DFT results

free-standing La2O3 (0001) thin film of 6 cation layers (hexagonal, P-3m1), indexed on a 3.9 × 3.9 × 6.1 Å cell, 2×2 supercell, clean, 1 Lu substituting for La per 53 Å² cell in the second cation layer by r2SCAN on r2SCAN+rVV10 geometries (remark: the same calculation in r2SCAN+rVV10 missed its lab check) → E_seg of Lu from mid-film, negative = favorable -0.150 eV per Lu